| compound | space group | system | functional | volume [Å³/atom] |
|---|---|---|---|---|
| CrAgIn8 | #99 | - | r2SCAN | 24.2 |
| Al4Ti3O12 | #160 | spin polarisation off | r2SCAN+U | 10.1 |
| MgScTi3V3N8 | #8 | - | r2SCAN | 9.5 |
| Tm4FeSbO10 | Pm | - | r2SCAN+U | 12.5 |
| Zr2CI2 | R-3m | - | rev-vdW-DF2 | 22.9 |
| Ti2GaSi | #127 | - | r2SCAN | 15.4 |
| Mo6Co5Si7 | Cmcm | - | r2SCAN | 12.1 |
| ordered Cs0.5Rb0.5Sc3In3NO2F20 | #6 | - | r2SCAN | 13.8 |
| HfTe | R-3m | - | rev-vdW-DF2 | 26.0 |
| Ca7B2 | #123 | - | r2SCAN | 34.4 |
| Zn3MnVN4 | #4 | - | r2SCAN | 12.1 |
| Ti3O2 | #139 | - | r2SCAN+U | 11.3 |